the aqueous cleavage of the In-O bond of In(OH)2(H2O)-OIn(OH)2(H2O) (a cluster model of In2O3) by HCl, 3 further explicit waters, etchant at 1 mol/L, its parts already together, a path on which the metal first binds the new group / ωB97M-V/SMD//B3LYP-D4 (remark: this method missed its lab check; includes the metal's uptake of water; the metal may hold too few waters; forms with a further bridge, which can be much lower, were left out) / Gibbs energy change ΔG for forming the prereaction complex from the separated reactants at 25 °C: -110.5 kJ mol⁻¹ / G_rel of the 1st TS (forming In–Cl bond, 25 °C, zero at separated reactants): -92.0 kJ mol⁻¹ / ΔG of the intermediate vs. separated reactants (bond intact, new ligand other than H2O on the metal, 25 °C): -124.2 kJ mol⁻¹ / Gibbs energy at 25 °C of the second transition state, where the indium–oxygen bond breaks, referenced to infinitely separated reactants: -89.7 kJ mol⁻¹ / relative Gibbs energy of the post-reaction complex (25 °C, separated reactants as zero): -97.8 kJ mol⁻¹
amorphous In-Zn-O with In:Zn = 1:1, O atom (bonded to 2 In and 2 Zn; 2.62 Å from the defect) at an O vacancy with one H 3.4 Å away (charge -1; as H on metal; the missing O was bonded to 3 In and 1 Zn; the metals nearest to the vacant site are Zn at 1.6 Å, In at 1.9 Å, In at 1.9 Å, In at 2.8 Å and In at 3.4 Å) / HSE06 on r2SCAN geometries (remark: such values missed their lab check; a learned potential made the glass; it may ionize in a larger cell; metals trap two of the electrons, and in HSE06 such forms are almost never as stable as charge +1) / ¹⁷O quadrupolar coupling constant C_Q: 2.10 MHz
4H-silicon carbide (space group P6₃mc), Ti interstitial, 4H polytype, charge +2, 2 unpaired electrons, no free-carrier scattering, 1e20 defects/cm³, direction-averaged / HSE06 (partly with r2SCAN force constants) + T-matrix and Boltzmann transport (remark: the same calculation in r2SCAN missed its lab check on dopants that give free carriers; the defect's scattering is probably a little low; leaves out scattering by the defect's spin or reorientation; from a small supercell, whose images affect the defect strongly) / lattice thermal conductivity at 300 K with defect scattering from force-constant changes only (defect mass neglected): 301 W m-1 K-1
H-transfer step from adsorbed C₂H₅ to the Rh(100) surface, C₂H₅* → C₂H₄* + H* / RPBE//rev-vdW-DF2 (remark: not checked against measurements) / ΔE of reaction with adsorbates at infinite separation: -0.30 eV
pristine GaAs(110), etch step *AsH + HF(g) → F (on 1 Ga) + *AsH-H (HF splitting its H-F bond; once the site has reacted with 1 HF), 1.35 nm² supercell / RPBE//r2SCAN+rVV10 (remark: not checked against measurements) / barrier height ΔE‡ above the adsorbed pre-reaction complex: 1.14 eV / E(TS) − E(separated reactants): 0.71 eV / activation energy of the reverse reaction: 0.47 eV
reduced-density amorphous InGaZnO₄ (ρ = 5.24 g cm⁻³), In atom (neighbours O at 2.06, 2.07, 2.17, 2.18, 2.32 and 2.42 Å; nearest metal Zn at 2.97 Å; 7.2 Å from the defect) at an O vacancy holding one H (charge 0; as H on metal; the missing O was bonded to 2 Ga and 1 Zn; nearest metals Ga at 1.7 Å, Zn at 2.0 Å, Ga at 2.3 Å, Zn at 3.0 Å and Zn at 3.4 Å) / HSE06 on r2SCAN geometries (remark: not checked against measurements; a learned potential made the glass; it may ionize in a larger cell; this method's Ga and In couplings were 30 to 70% too small in two measured radicals; the isotropic part lacks core polarization; this form is never the stable one in HSE06) / isotropic ¹¹⁵In HFCC: 67.1 MHz / smallest-magnitude principal value of the ¹¹⁵In hyperfine tensor: 65.0 MHz / ¹¹⁵In hyperfine coupling tensor principal component (intermediate in magnitude): 65.3 MHz / largest-magnitude principal value of the ¹¹⁵In hyperfine tensor: 71.0 MHz
antipolar o-ZrO₂ (Pbca) with 6.25% Lu cation substitution compensated by 1.56% vacancies on the O sublattice, lattice-matched to the polar phase's (001) plane under +2% biaxial strain, own minimum-energy orientation, cation disorder from a single Zr₃₀Lu₂O₆₃ SQS / r²SCAN (remark: not checked against measurements) / pseudocubic lattice parameter, shortest axis: 4.981 Å / intermediate pseudo-cubic cell parameter: 5.184 Å / longest edge of the pseudocubic cell: 5.395 Å
fluorinated monoclinic HfO₂(1̄11) with a surface F density of 18.3 × 10¹⁴ cm⁻², surface F atom (bonded to 2 Hf; level with the adsorbate-free surface's top heavy atom; one of 2 alike) beside intact adsorbed HfCp(NMe2)3, surface coverage 0.76 nm⁻² / HSE06 ΔSCF on r2SCAN+rVV10 geometries (remark: its lab check passed, but had no case like this; the surface is metastable, as it has a lower form; a bond of the surface opens) / F 1s binding energy (referenced to the vacuum level of the adsorbate-free surface, calibrated to one measured line): 693.15 eV